Calculated properties

r2SCAN+rVV10, against HSE06's band edges run on ordered MgTe0.5Se0.25S0.25 [I-42m], substitutional nitrogen on the tellurium site finished: N acceptor binding energy measured from the VBM = 0.62 eV, depth of the deepest CTL from the closest band edge = 0.62 eV
r2SCAN+rVV10, against HSE06's band edges run on ZnInAl2AsSe4 [P1], substitutional nitrogen on the selenium site finished: N acceptor binding energy measured from the VBM = 0.43 eV, depth of the deepest CTL from the closest band edge = 0.43 eV